Computed values

Calculations on a free-standing (111) film of 5 cation layers cut from polar orthorhombic (Pca21) HfO2 (polar axis c, with 2 × (O replaced by 2 F) on each face per 45 Å² cell) with r²SCAN+rVV10 (remark: not checked against measurements; it may have no barrier to the lower form; only metastable) yield a mean bond length of F bound to 1 cation (at the polarization's positive face) of 1.91 Å, a mean Bader charge of F bound to 1 cation (at the polarization's positive face) of -0.68 e, an average metal–fluorine bond distance for F bonded to 2 cations at the positively poled surface of 2.10 angstrom, an average Bader charge of 2-fold coordinated F on the positive polar surface of -0.75 e, an average metal–oxygen bond distance for O bonded to 3 cations at the positively poled surface of 2.13 angstrom and an average Bader charge of 3-fold coordinated O on the positive polar surface of -1.31 e.
With r²SCAN+rVV10, we obtain for a T-phase (P42/nmc) ZrO2 (112) film with 8 layers of metal ions and vacuum on both sides (indexed with a = 3.6 Å, b = 3.6 Å, c = 5.2 Å, 2 × (O → 2 F) per 37 Å² surface cell on each side) (remark: not checked against measurements) a mean cation–fluorine bond length for 1-fold coordinated surface fluorine of 1.89 angstrom, an average partial charge (Bader) on surface F attached to 1 cation of -0.67 e, an average bond length d_avg of surface F coordinated to 2 metal atoms of 2.16 angstrom, an average net atomic charge (Bader) of surface fluorine with 2 cation neighbors of -0.77 e, an average bond length d_avg of surface O coordinated to 3 metal atoms of 2.07 angstrom and an average net atomic charge (Bader) of surface oxygen with 3 cation neighbors of -1.31 e.
With r²SCAN+rVV10, we obtain for a free-standing (001) film of 6 cation layers cut from θ (C2/m) Al2O3 (indexed on a 11.8 × 2.9 × 5.6 Å cell, 2×1 cell, with 3 HF taken up on each face per 34 Å² cell) (remark: not checked against measurements) a mean cation–fluorine bond length for 1-fold coordinated surface fluorine of 1.66 angstrom, an average partial charge (Bader) on surface F attached to 1 cation of -0.85 e, an average bond length d_avg of surface F coordinated to 2 metal atoms of 1.84 angstrom, an average net atomic charge (Bader) of surface fluorine with 2 cation neighbors of -0.88 e, an average bond length d_avg of surface O coordinated to 3 metal atoms of 1.79 angstrom and an average net atomic charge (Bader) of surface oxygen with 3 cation neighbors of -1.66 e.
With r²SCAN+rVV10, we obtain for a free-standing (101) film of 6 cation layers cut from polar orthorhombic (Pca21) Hf0.5Zr0.5O2 (polar axis c, Hf and Zr in alternate planes, with 1 × (F⁻ added on the positive face and O replaced by F on the negative face) per 37 Å² cell) (remark: not checked against measurements) a mean bond length of F bound to 1 cation (at the polarization's positive face) of 1.93 Å, a mean Bader charge of F bound to 1 cation (at the polarization's positive face) of -0.73 e, an average metal–oxygen bond distance for O bonded to 2 cations at the positively poled surface of 2.01 angstrom, an average Bader charge of 2-fold coordinated O on the positive polar surface of -1.27 e, an average metal–oxygen bond distance for O bonded to 3 cations at the positively poled surface of 2.13 angstrom and an average Bader charge of 3-fold coordinated O on the positive polar surface of -1.31 e.